{"formula": "W substituting for Ni at the Σ3 (112)[1-10] symmetric tilt grain boundary in CsCl-type NiAl", "case": "substituting for Ni 2.4 Å from the boundary plane, one solute atom per 0.80 nm²", "xc": "r²SCAN", "remark": "not checked against measurements", "bulk-to-segregation-site energy difference for the solute, substitutional in bulk NiAl as reference (negative = exothermic segregation) [eV]": -0.17}